Calculated properties

According to optPBE-vdW, In₄Al₄P₆SbAs (space group Cm) (remark: doubtful: it includes the strain energy of another functional's geometry) has a heat of formation of -0.35 eV atom⁻¹. According to WC, Ag2BiSbF8 (space group I4/mmm) (remark: doubtful) has a hole eff. mass (directional harmonic avg.) of 7.468 m0. According to HISS, a neutral zinc vacancy defect (VZn) in Fr₂ZnTe₂ (space group C2/c) (30 atoms/cell) has a calculated width of the largest electronic gap close to EF of 1.556 eV, a cell spin magnetic moment of 2 μ_B and a maximum spin magnetic moment on a single atom of 0.281 μ_B. At the GGA-PBEsol level, a neutral scandium vacancy defect (VSc) (site 2 of 5) in YSc₅AlN₇ (space group Cm) (28-site supercell, all Δμ = 0 relative to the elemental phases) (remark: doubtful) shows a defect formation enthalpy ΔHf of 9.82 eV. At the r²SCAN level, a sheet of HRhS₂ shows a CBM depth below vacuum of 4.85 eV. At the GGA-PBEsol level, Co₂Ni₃Si₁₀ (space group I4/mmm) shows a N(E) within ~0.4 eV of EF of 0.179 states/eV per atom. At the CHGNet 0.3.0 (machine-learned potential) level, Y₃AsSb₂ (space group Fmmm) shows a B0 of 53 GPa. According to DD-RSH-CAM, Cs₃Ag₃P₂ (space group R3̄m) has a calculated band gap of 2.42 eV. At the r²SCAN level, the (001) surface of Cs3H2F (space group Immm) (19.6 Å film) shows a CBM depth below vacuum of 0.46 eV. According to HSE, CrCo₂ (space group Cmcm) has a calculated band gap of 0.00 eV. According to optB88-vdW, AgIn₂AsTe₂ (space group I4̄m2) has a cell volume per atom of 33.2 Å³ per atom. According to r²SCAN, the (110) face of BaGa₂Ge₂ (space group Cmcm) (film 12.2 angstroms in thickness) has a N(E) within ~0.2 eV of EF of 0.238 states/eV per atom.